| Crystal | Symmetry | Case | Method | Remark | Result |
|---|---|---|---|---|---|
| RbLiO | #62 | (100) surface, film thickness 9.7 Å | EV93 | - | ionization potential 1.95 eV |
| Zr<sub>2</sub>Zn<sub>3</sub>In<sub>3</sub> | #47 | Mo replacing Zr, 1/8 substitution | HISS | - | density of states within about 0.4 eV of the Fermi energy 0.224 states/eV per atom |
| Ba3Nb2TiO9 | P-3m1 | neutral Nb vacancy, 30-atom cell | GGA-PBEsol | - | density of states within about 0.4 eV of the Fermi energy 0.494 states/eV per atom |
| PdCuGaO4 | Imma | neutral Pd vacancy, 28-atom cell | PBEsol+SOC | doubtful: the run may have ended in a false, metastable or unconverged electronic or spin state | net μ<sub>spin</sub> per cell 0.011 μB; maximum local spin moment 0.026 μB |
| SrGaBi | #62 | neutral Ga on the Bi site, 24-atom cell, chemical potentials of the pure elements | r2SCAN+SOC | doubtful: it includes the strain energy of another functional's geometry | formation energy 1.21 eV |
| TeSe<sub>2</sub> | #5 | neutral Te vacancy defect, supercell of 24 atoms, under tellurium-rich conditions | HSE06+D3(BJ) | doubtful: it includes the strain energy of another functional's geometry | formation energy 2.11 eV |
| ScPtAgZn | - | (110) film, about 9 Å thick, with Cd for the outermost Ag | GGA-PBEsol | doubtful | density of states within about 0.2 eV of the Fermi energy 0.626 states/eV per atom |
| NbMoCr<sub>2</sub>C<sub>2</sub> | #99 | neutral H in an interstitial position, 24-atom cell, chemical potentials of the pure elements | SCAN+rVV10 | doubtful: it includes the strain energy of another functional's geometry | formation energy 0.08 eV |
| Ru<sub>2</sub>NiAl<sub>3</sub> | #123 | (110) surface, film thickness 6.3 Å | MGGAC | - | density of states within about 0.2 eV of the Fermi energy 0.462 states/eV per atom |
| hexagonal perovskite Ba<sub>5</sub>Ta<sub>4</sub>O<sub>15</sub> | - | Pb replacing Ta (3-fold site), 1/4 substitution | vdW-DF-cx | - | net μ<sub>spin</sub> per cell 1.001 μB; maximum local spin moment 0.283 μB |
| Sc<sub>4</sub>AgCu<sub>2</sub>Zn | #166 | neutral Ag vacancy defect, 32-atom cell, chemical potentials of the pure elements | r2SCAN+SOC | - | formation energy 1.16 eV |
| BaAg<sub>10</sub>Zn<sub>2</sub> | #2 | neutral Ag vacancy defect (site 6 of 6), 26 atoms/cell | LDA | - | density of states within about 0.4 eV of the Fermi energy 0.328 states/eV per atom |